Within r2SCAN+rVV10, a top Ge atom (originally bonded to 5 O) carrying 2 acac (the surface has 2 H on its O atoms) on bare rutile GeO2(110) (1.43 nm² cell) (remark: a state may be metastable; sensitive to the slab's thickness) is found to have a Bader partial charge on the germanium atom of 2.56 e, a total net charge on the ligands (Bader) of -0.98 e, a Δz(Ge), outward positive of 3.26 Å, a length of the shortest bond between Ge and a surface atom of 1.76 Å and a no. of Ge-surface bonds left of 1. Within r2SCAN+rVV10, a neutral Ge atom on C's site in adsorbate-free diamond(001)-2×1 (periodic surface cell, 1.01 nm²) (remark: includes a rearrangement of the surface) is found to have a Bader charge of the Ge atom in the top atomic layer of 0.83 e and a Bader charge of the Ge atom (in the third atomic layer (under a dimer row)) of 1.78 e.